First-principles data

alpha-Sr3(PO4)2 | HSE06 | calculated band gap: 7.54 eV
VReB (Cmcm) | PBE | calculated band gap: 0.00 eV